{"compound": "Zr3O4S2", "space_group": "I4/mmm", "method": "HSE", "calculated band gap [eV]": 2.48}
{"compound": "Li3La3Bi4", "space_group": "I-43d", "method": "GGA-PBE", "magnetic moment [μB/atom]": 0.00}
{"compound": "Ni7O8", "space_group": "Fm-3m", "method": "PBE+U", "volume [Å³/atom]": 10.0}
{"compound": "Ti6BeAs2", "space_group": "P-62m", "method": "r²SCAN", "formation energy [eV/atom]": -0.71}